{"formula": "MoSe2", "case": "isolated sheet, biaxial in-plane strain ε = +1%", "xc": "GGA-PBEsol", "average nearest-neighbor distance ⟨dNN⟩ [Å]": 2.522, "distance between the outermost atomic planes [Å]": 3.305, "minimum first-shell distance around Se [Å]": 2.522, "maximum first-shell Se–neighbour separation r_max [Å]": 2.522}
{"formula": "HgCdSeTe", "sg": "P3m1", "case": "on the lattice of HgZnSeTe", "xc": "GGA-PBEsol", "average nearest-neighbor distance ⟨dNN⟩ [Å]": 2.607, "average of the 4 shortest interatomic distances from the Cd site [Å]": 2.613}
{"formula": "ZrCrN2", "sg": "P4/mmm", "case": "on the lattice of ZrTiN2", "xc": "GGA-PBEsol", "average nearest-neighbor distance ⟨dNN⟩ [Å]": 2.203, "average of the 6 shortest interatomic distances from the Cr site [Å]": 2.204}
{"formula": "InGaAs2", "sg": "No. 156", "case": "+3% biaxial strain in (11-20), no Poisson relaxation", "xc": "GGA-PBE", "average nearest-neighbor distance ⟨dNN⟩ [Å]": 2.610, "minimum first-shell distance around As [Å]": 2.567, "maximum first-shell As–neighbour separation r_max [Å]": 2.750}
{"formula": "ZrPb3S8", "case": "isolated sheet, lattice parameters set to ZrSn3S8 values", "xc": "GGA-PBE", "average nearest-neighbor distance ⟨dNN⟩ [Å]": 2.625, "distance between the outermost atomic planes [Å]": 3.259, "average of the 6 shortest interatomic distances from the Pb site [Å]": 2.672}
{"formula": "Ti3Mo3C2N4", "sg": "P3m1", "case": "on the lattice of Hf3Mo3C2N4", "xc": "r²SCAN", "average nearest-neighbor distance ⟨dNN⟩ [Å]": 2.199, "average of the 6 shortest interatomic distances from the Ti site [Å]": 2.215}
{"formula": "NbSSe", "sg": "No. 160", "case": "lattice parameters set to MoSSe values", "xc": "PBE+D3(BJ)", "average nearest-neighbor distance ⟨dNN⟩ [Å]": 2.478, "average of the 6 shortest interatomic distances from the Nb site [Å]": 2.501}
{"formula": "ZnBi2Te4", "case": "isolated sheet, biaxial in-plane strain ε = +1.2%", "xc": "GGA-PBE", "average nearest-neighbor distance ⟨dNN⟩ [Å]": 3.017, "distance between the outermost atomic planes [Å]": 10.69, "minimum first-shell distance around Bi [Å]": 3.066, "maximum first-shell Bi–neighbour separation r_max [Å]": 3.309}
{"formula": "In2Al3N5", "sg": "R3m", "case": "+2% biaxial strain in the (0001) plane, other dimensions held", "xc": "GGA-PBEsol", "average nearest-neighbor distance ⟨dNN⟩ [Å]": 1.951, "minimum first-shell distance around Al [Å]": 1.873, "maximum first-shell Al–neighbour separation r_max [Å]": 2.006}
{"formula": "Ti3Se2Te4", "sg": "P3m1", "case": "+4.5% uniaxial strain along [11-20], other dimensions held", "xc": "PBE+D3(BJ)", "average nearest-neighbor distance ⟨dNN⟩ [Å]": 2.653, "minimum first-shell distance around Te [Å]": 2.731, "maximum first-shell Te–neighbour separation r_max [Å]": 2.808}
{"formula": "WMo2", "sg": "No. 164", "case": "+1% biaxial strain in (0001), no Poisson relaxation", "xc": "r²SCAN", "average nearest-neighbor distance ⟨dNN⟩ [Å]": 2.737, "minimum first-shell distance around W [Å]": 2.737, "maximum first-shell W–neighbour separation r_max [Å]": 2.764}
{"formula": "PbZnTe2", "sg": "No. 115", "case": "lattice parameters set to HgZnTe2 values", "xc": "GGA-PBE", "average nearest-neighbor distance ⟨dNN⟩ [Å]": 2.693, "average of the 4 shortest interatomic distances from the Pb site [Å]": 3.000}
{"formula": "rutile WO2", "xc": "GGA-PBE", "remark": "doubtful", "average nearest-neighbor distance ⟨dNN⟩ [Å]": 1.986, "average of the 2 shortest interatomic distances from the W site [Å]": 1.986}
{"formula": "Ga3AlAs4", "sg": "No. 115", "case": "+2% biaxial strain in (001), no Poisson relaxation", "xc": "GGA-PBEsol", "average nearest-neighbor distance ⟨dNN⟩ [Å]": 2.495, "minimum first-shell distance around Ga [Å]": 2.497, "maximum first-shell Ga–neighbour separation r_max [Å]": 2.501}
{"formula": "Sr2ZrNbO6", "sg": "No. 25", "case": "lattice parameters set to Sr2ZrPbO6 values", "xc": "GGA-PBEsol", "average nearest-neighbor distance ⟨dNN⟩ [Å]": 2.186, "average of the 6 shortest interatomic distances from the Nb site [Å]": 2.080}
{"formula": "ScInSe2Te", "sg": "R3m", "case": "on the lattice of ScGaSe2Te", "xc": "PBE+D3(BJ)", "average nearest-neighbor distance ⟨dNN⟩ [Å]": 2.715, "average of the 6 shortest interatomic distances from the In site [Å]": 2.856}